{"formula": "Mg-doped Σ5 (310)[001] symmetric tilt grain boundary of bcc Mo", "case": "one solute atom per 0.78 nm²", "xc": "GGA-PBEsol", "remark": "the same calculation in r2SCAN missed its lab check", "energy change on moving the solute from a substitutional site in bulk Mo to the most stable segregation site [eV]": -0.19}